First-principles data

compound	space group	system	functional	remark	result
tin(II) telluride	R-3m, No. 166	lattice parameters set to GeTe values	GGA-PBEsol	doubtful	density of states within about 0.2 eV of the Fermi level 0.118 states/eV per atom
Al2FeO6Ru	C2/m, No. 12	-	SevenNet-l3i5 (machine-learned potential)	-	lowest optical phonon at the zone centre (negative if imaginary) -250.8 cm⁻¹
AlBi3O6	Imm2, No. 44	-	HSE06@PBE	-	calculated band gap 2.21 eV
Ge3Sn	P63mc	-	MS2	doubtful: it includes the strain energy of another functional's geometry	formation energy 0.06 eV/atom